Simulation summary

Formula; Space group; Method; Remark; Result
rhombohedral CuSiBiS; R3m, #160; GGA-PBEsol; -; cell volume per atom 22.5 Å3/atom
Ga4P2AsSb; P3m1; GFN1-xTB (tight binding); -; cell volume per atom 24.3 Å3/atom
monoclinic Au6CuAl2; C2/m, #12; EAM (force field); -; cell volume per atom 16.7 Å3/atom
trigonal Nb3Ru2Mo4; P-3m1, #164; LDA (VWN); doubtful; N(E) within ~0.2 eV of EF 1.029 states/eV per atom